Calculated properties

Ag2CuLa8 (space group C2/m) / r2SCAN / absorption cross section per unit volume of a small sphere in water from 400 to 700 nm: 19 μm²/μm³ / absorption cross section per unit volume of a small sphere in water from 700 to 1350 nm: 3.8 μm²/μm³
KYGeCl6 (space group P-31c) / r2SCAN+rVV10 / 3p orbital population per K atom (occupied states): 6.0 / centre of gravity of the occupied K 3p states with respect to the top of the valence band: -11.98 eV / 4d orbital population per Y atom (occupied states): 1.6 / 4s orbital population per Ge atom (occupied states): 2.0 / centre of gravity of the occupied Ge 4s states with respect to the top of the valence band: -5.23 eV / 4p orbital population per Ge atom (occupied states): 1.4
Cs2Tl2SnBr6 (space group C2/m) / HSE06 / calculated smallest valence-to-conduction band separation at the same k-point: 3.27 eV / calculated Eg^SOC: 3.00 eV / calculated SOC-corrected minimum direct gap: 3.02 eV
Nb4C3As (space group P63/mmc) / r2SCAN / colour parameter L*: 82 / a*: 0.00 / colour coordinate b*: 5 / chroma in the CIE L*a*b* colour space: 5
Al2Ga6Sc (space group P2_1/c) / r2SCAN / Al quadrupolar coupling constant CQ (absolute value): 5.39 MHz / highest zero-field quadrupole resonance frequency of the Al nuclei: 1.45 MHz
AlCa2O4 (space group I4/mmm) / r2SCAN / G: 67.4 GPa / E: 175 GPa / lateral contraction ratio ν: 0.30 / mass per unit volume: 3.54 g/cm^3 / K: 143 GPa / AU: 0.27
ammonium beryllium phosphate (space group Pna2_1) / r2SCAN / bulk modulus B: 68 GPa
AuNbPt (space group Cmcm) / r2SCAN / g(EF): 0.60 per eV per atom
Co4Ge7Hf4 (space group I4/mmm) / r2SCAN / mean atomic volume: 14.8 Å³ per atom
Ag5Bi2F12 (space group C2/m) / r2SCAN / total spin moment M_spin with spin–orbit coupling (SOC): 0.98 μB per formula unit
C16H12CoN2O6 (space group P21/c) / r2SCAN+rVV10 / minimum hydrogen–oxygen bond distance d_min: 0.98 Å / minimum hydrogen–carbon bond distance d_min: 1.08 Å / minimum nitrogen–carbon bond distance d_min: 1.16 Å / minimum carbon–oxygen bond distance d_min: 1.25 Å / distance between nearest carbon atoms: 1.38 Å / minimum cobalt–oxygen bond distance d_min: 2.02 Å
Mn3Sc2Si5 (space group Ibam) / r2SCAN / net magnetization: 0.06 μ_B/atom
Ca2PaRb3S6 (space group C2/m) / r2SCAN+rVV10 / calculated E_gap: 2.45 eV
Br3InMg (space group Pnma) / r2SCAN+rVV10 / stiffness matrix element C44: 12.1 GPa / stiffness matrix element C55: 12.3 GPa / stiffness matrix element C66: 18.3 GPa
C16H15N3O6 (space group P1) / r2SCAN+rVV10 / hole effective mass at 11° from the a axis: 8.8 m0 / hole effective mass along a direction 10° from [1−1−1]: 26 m0 / hole effective mass along a direction 23° from [1−11]: 41 m0
Ca3Mg9Zn2 (space group Immm) / r2SCAN / resistivity–mean free path product along the worst axis: 17.3 ×10⁻¹⁶ Ω m²